Computed values

Task: estimate the rev-vdW-DF2 result for the reaction MoBr* → Mo* + Br* on Si-terminated Mo3Si(110) (remark: this method missed its lab check).
Answer: activation barrier from the adsorbed reactant 0.85 eV